Calculated properties

SrZr0.625Sn0.375O3 in Pnma, random alloy / DFT-r2SCAN / mean nearest-neighbour Zr–O distance 2.09 angstrom / mean nearest-neighbour Sn–O distance 2.07 angstrom
Ti2InN0.25C0.75 in P6_3/mmc, random alloy / DFT-r2SCAN / mean nearest-neighbour Ti–N distance 2.10 angstrom / mean nearest-neighbour Ti–C distance 2.12 angstrom
Mg0.5Zn0.5SiN2 in Pna2_1, random alloy / DFT-r2SCAN / mean nearest-neighbour Mg–N distance 2.08 angstrom / mean nearest-neighbour Zn–N distance 2.05 angstrom
Cu2GeTe1.467Se1.533 in Imm2, random alloy / r2SCAN+rVV10 / mean nearest-neighbour Cu–Te distance 2.54 angstrom / mean nearest-neighbour Cu–Se distance 2.40 angstrom / mean nearest-neighbour Ge–Te distance 2.63 angstrom / mean nearest-neighbour Ge–Se distance 2.46 angstrom
Hf0.952Mo0.048S2 in P-3m1, random alloy / r2SCAN+rVV10 / mean nearest-neighbour Hf–S distance 2.54 angstrom / mean nearest-neighbour Mo–S distance 2.48 angstrom
Mo(S0.1145Se0.8855)2 in R3m, random alloy / r2SCAN+rVV10 / mean nearest-neighbour Mo–S distance 2.41 angstrom / mean nearest-neighbour Mo–Se distance 2.53 angstrom
La0.5Sr0.5Pd2Ge2 in I4/mmm, random alloy / DFT-r2SCAN / mean nearest-neighbour La–Pd distance 3.36 angstrom / mean nearest-neighbour La–Ge distance 3.44 angstrom / mean nearest-neighbour Sr–Pd distance 3.36 angstrom / mean nearest-neighbour Sr–Ge distance 3.46 angstrom
MgMo0.25Cr0.75O4 in C2/m, random alloy / DFT-r2SCAN / mean nearest-neighbour Mo–O distance 1.76 angstrom / mean nearest-neighbour Cr–O distance 1.64 angstrom
LaLu0.5Sc0.5O3 in Pnma, random alloy / DFT-r2SCAN / mean nearest-neighbour Lu–O distance 2.20 angstrom / mean nearest-neighbour Sc–O distance 2.12 angstrom
Pb0.633Ag0.367Se in Fm-3m, random alloy / r2SCAN+rVV10 / mean nearest-neighbour Pb–Se distance 2.99 angstrom / mean nearest-neighbour Ag–Se distance 2.86 angstrom
Zn0.5Mg0.5GeAs2 in I-42d, random alloy / DFT-r2SCAN / mean nearest-neighbour Zn–As distance 2.47 angstrom / mean nearest-neighbour Mg–As distance 2.59 angstrom
Nb0.25Y0.75B2 in P6/mmm, random alloy / DFT-r2SCAN / mean nearest-neighbour Nb–B distance 2.60 angstrom / mean nearest-neighbour Y–B distance 2.65 angstrom
Ta0.75Ti0.25B2 in P6/mmm, random alloy / DFT-r2SCAN / mean nearest-neighbour Ta–B distance 2.42 angstrom / mean nearest-neighbour Ti–B distance 2.40 angstrom
Cu2Zn0.25Fe0.75SiS4 in Pmn21, random alloy / DFT-r2SCAN / mean nearest-neighbour Zn–S distance 2.35 angstrom / mean nearest-neighbour Fe–S distance 2.33 angstrom
Sb2S0.75Se2.25 in Pnma, random alloy / r2SCAN+rVV10 / mean nearest-neighbour Sb–S distance 2.58 angstrom / mean nearest-neighbour Sb–Se distance 2.70 angstrom
Ca2RuSbO7 in Fd-3m, random alloy / DFT-r2SCAN / mean nearest-neighbour Ru–O distance 1.94 angstrom / mean nearest-neighbour Sb–O distance 1.98 angstrom
Pb0.75Sn0.25O in P4/nmm, random alloy / r2SCAN+rVV10 / mean nearest-neighbour Pb–O distance 2.32 angstrom / mean nearest-neighbour Sn–O distance 2.19 angstrom
AgIn0.75Ga0.25Se2 in I-42d, random alloy / r2SCAN+rVV10 / mean nearest-neighbour In–Se distance 2.60 angstrom / mean nearest-neighbour Ga–Se distance 2.42 angstrom
Be0.933Ag0.067Se in F-43m, random alloy / DFT-r2SCAN (remark: Its Ag was calculated without spin, though such an ion may have a moment. In our three tests the state with spin was the lower, so these values may be a wrong state's) / mean nearest-neighbour Be–Se distance 2.24 angstrom / mean nearest-neighbour Ag–Se distance 2.53 angstrom
Nb3SiGa in P4/mbm, random alloy / DFT-r2SCAN / mean nearest-neighbour Nb–Si distance 2.66 angstrom / mean nearest-neighbour Nb–Ga distance 2.70 angstrom / average NN distance d(Si–Si) 2.42 angstrom / mean nearest-neighbour Si–Ga distance 2.44 angstrom / average NN distance d(Ga–Ga) 2.44 angstrom
ScMg0.733Al0.267 in Pm-3m, random alloy / DFT-r2SCAN / mean nearest-neighbour Sc–Mg distance 3.08 angstrom / mean nearest-neighbour Sc–Al distance 3.00 angstrom
ZnSn0.625Si0.375As2 in I-42d, random alloy / r2SCAN+rVV10 / mean nearest-neighbour Sn–As distance 2.60 angstrom / mean nearest-neighbour Si–As distance 2.38 angstrom
HgSeTe (61.9% Te) in P3_221, random alloy / r2SCAN+rVV10 / mean nearest-neighbour Hg–Se distance 2.55 angstrom / mean nearest-neighbour Hg–Te distance 2.71 angstrom
SnSe0.9Te0.1 in Pnma, random alloy / r2SCAN+rVV10 / mean nearest-neighbour Sn–Se distance 2.77 angstrom / mean nearest-neighbour Sn–Te distance 2.95 angstrom
AgAl0.5Sc0.5O2 in R-3m, random alloy / DFT-r2SCAN / mean nearest-neighbour Al–O distance 1.94 angstrom / mean nearest-neighbour Sc–O distance 2.10 angstrom
B0.938Fe0.062As in F-43m, random alloy / DFT-r2SCAN / mean nearest-neighbour B–As distance 2.08 angstrom / mean nearest-neighbour Fe–As distance 2.26 angstrom
MgZnSe (75.6% Mg) in F-43m, random alloy / r2SCAN+rVV10 / mean nearest-neighbour Mg–Se distance 2.56 angstrom / mean nearest-neighbour Zn–Se distance 2.47 angstrom
TiAlGa (50% Ga) in P4/mmm, random alloy / DFT-r2SCAN / mean nearest-neighbour Ti–Al distance 2.82 angstrom / mean nearest-neighbour Ti–Ga distance 2.81 angstrom / average NN distance d(Al–Al) 2.79 angstrom / mean nearest-neighbour Al–Ga distance 2.79 angstrom / average NN distance d(Ga–Ga) 2.83 angstrom
CdMgTe (74.3% Cd) in F-43m, random alloy / r2SCAN+rVV10 / mean nearest-neighbour Cd–Te distance 2.82 angstrom / mean nearest-neighbour Mg–Te distance 2.79 angstrom
Fe2Mn0.5V0.5Al in I4mm, random alloy / DFT-r2SCAN / mean nearest-neighbour Fe–Mn distance 2.52 angstrom / mean nearest-neighbour Fe–V distance 2.51 angstrom / mean nearest-neighbour Mn–Al distance 2.90 angstrom / mean nearest-neighbour V–Al distance 2.90 angstrom
Sr2V0.125Sn0.875O4 in I4/mmm, random alloy / r2SCAN+U / mean nearest-neighbour V–O distance 1.96 angstrom / mean nearest-neighbour Sn–O distance 2.05 angstrom
ZrHf (25% Hf) in P6_3/mmc, random alloy / DFT-r2SCAN / average NN distance d(Zr–Zr) 3.21 angstrom / mean nearest-neighbour Zr–Hf distance 3.20 angstrom / average NN distance d(Hf–Hf) 3.18 angstrom